Compound & Symmetry & System & Theory & Vacuum work function [eV] \\
\hline
Zr5Se4 & I4/m & (001) surface, 7.2 Å film & GGA-PBEsol & 3.41 \\
Mg2Pd3Sn2 & R3m & (11-20) surface, 4.5 Å film & optPBE-vdW & 4.21 \\